DFT results

compound	system	theory	remark	ΔE, separated reactants → adsorbed products [eV]
methylated amorphous SiO2 (a model of SiOCH), with 2.8 Si-CH3 and 1.4 OH per nm²	reaction CF3COOH → C2HO2F3(CH3)* (in which the surface's Si-C bond parts, with what it took from the surface in brackets), 1.45 nm² cell	ωB97M-V//r²SCAN+rVV10	not checked against measurements; one patch of a glass that a learned potential made; the slab may have a lower form	-1.75
clean (110) surface of molybdenum	reaction SiH2(NEt2)2 → SiH(NEt2)2* + H* (SiH2(NEt2)2 = bis(diethylamino)silane) at a full inhibitor layer of aniline (bound by aniline → C6H6N* + ½ H2; 2.6 per nm²), 1.54 nm² cell	r²SCAN+rVV10	not checked against measurements; a product has no bond to the surface, and might desorb	0.60